[r²SCAN] CoMgGe₂ (#63): volume = 15.1 Å³/atom
[r²SCAN] sapphire (Al₂O₃): bulk modulus = 256 GPa; vs experiment: bulk modulus = 250 GPa (corundum)